First-principles data

non-crystalline InGaZnO4 formed by cooling at 3 kelvin per picosecond, In atom (bonded to 5 O and 1 H; to 6 O without the defect; 1.97 Å from the defect) at an O vacancy holding one H (charge +1; as H on metal; the missing O was bonded to 2 In and 1 Zn; nearest metals Zn at 2.1 Å, In at 2.1 Å, In at 2.1 Å, Ga at 3.0 Å and Zn at 3.5 Å) by r²SCAN (remark: such values missed their lab check, which had only other elements; a learned potential made the glass; the sign means little, as η is near 1) → ¹¹⁵In nuclear quadrupole coupling constant (C_Q) -198 MHz, asymmetry η_Q of the quadrupole coupling tensor 0.98
amorphous In-Ga-Zn oxide (In:Ga:Zn = 10:1:1), In atom (bonded to 6 O at 2.09 to 2.57 Å), defect-free, quenched sample 1 by r²SCAN (remark: such values missed their lab check, which had only other elements; a learned potential made the glass) → ¹¹⁵In nuclear quadrupole coupling constant (C_Q) 205 MHz, asymmetry η_Q of the quadrupole coupling tensor 0.41